DFT results

## AlAs3Ga4N2 (No. 160)
vdW-DF2 results
density of electronic states g(E) within roughly 0.4 eV on either side of the Fermi level: 0.077 states/eV per atom

## BCo6Ti2 (No. 225)
PET-OMat-S (machine-learned potential) results
softest optical mode frequency at q = 0 (negative if unstable): 141.8 cm-1